{"compound": "AlSb", "space_group": "F-43m", "system": "substitutional cobalt on the aluminum site (Co_{Al}), charge -1, 3 unpaired electrons", "method": "DFT-PBEsol", "remark": "its small supercell probably lowers the symmetry", "interatomic separation r(Co-Sb) for the 4 Sb atoms closest to Co [angstrom]": 2.51, "Co–Sb stretching force constant for the 4 nearest Sb neighbors [eV/Å²]": 5.3}